DFT results

Within r²SCANh, Bi2TiO5 (Cmc21) is found to have an electronic permittivity of 4.81, a lowest optical vibration at Γ of 58 cm⁻¹ and a highest vibration at Γ, with the longitudinal shift of 897 cm⁻¹.

a (105)-oriented ordered Zr0.75Ti0.25O2 surface (I-42m) was studied in r²SCAN+rVV10, where its surface energy equals 1.7 J/m2.

Within DFT (r2SCAN), Pd4Cu (I4/m) is found to have a volume of 14 Å³/atom.

Nd2Mg7 (R-3m) was studied in DFT (r2SCAN), where its plasma energy in r2SCAN equals 3.01 eV, its resistivity at 300 K of a square wire 8 nm wide in r2SCAN equals 82.5 μΩ cm, its phonon-limited resistivity at 77 K by Ziman's formula in r2SCAN equals 14.00 μΩ cm, its Drude lifetime of the electrons at 300 K in r2SCAN equals 7.7 fs, its rise of the phonon-limited resistivity with temperature at 300 K in r2SCAN equals 0.350 % per K and its ratio of the highest to the lowest resistivity by direction in r2SCAN equals 1.11.

Sn5SbTe4 (R-3m) was studied in G0W0@r²SCAN, where its narrowing of the bands at the Fermi level by G0W0 from r2SCAN equals -1 %, its occupied bandwidth by G0W0 from r2SCAN equals 8.14 eV and its quasiparticle weight Z at the Fermi level by G0W0 from r2SCAN equals 0.737.

a (001)-oriented double perovskite Ca2ScSbO6 surface was studied in DFT (r2SCAN), where its surface energy equals 1.4 J/m2.

Within r²SCAN+U, Ba2CuScO4 (P4/mmm) is found to have a shear modulus of 37 GPa and a Young's modulus of 100 GPa.

Within Boltzmann equation in the hybrid HSE06, PtTeO4 (P42/m) (remark: relaxed again to a volume 8% larger than its try's) is found to have a share of the lattice thermal conductivity that is tunnelling between modes at 300 K by the Boltzmann equation in HSE06 of 3.63 %, a ratio of the best direction's lattice thermal conductivity to the worst's at 300 K by the Boltzmann equation in HSE06 of 1.30, a lattice thermal conductivity in its worst direction at 300 K by the Boltzmann equation in HSE06 of 5.22 W/(m K), a mean width of the phonons, as a share of their frequency, in HSE06 at 300 K of 1.9 % and a mean lattice thermal conductivity in HSE06 at 300 K of 5.75 W/(m K).

Within HSE06, of the electrons alone, at long wavelengths, 3R-CuInO2 is found to have a birefringence of 0.171 and a refractive index of 2.084.

Within DFT (r2SCAN), MgCrVO4 (Imma) is found to have a formation energy of -2.7 eV/atom.

Within r²SCAN+rVV10, Ag2HgSnTe3S (Cm) is found to have an electron effective mass of 0.11 m_e.

Within perturbation theory (r²SCAN), Zn2PBr (I-42d) is found to have an electronic permittivity, as AMSET was given it of 5.8.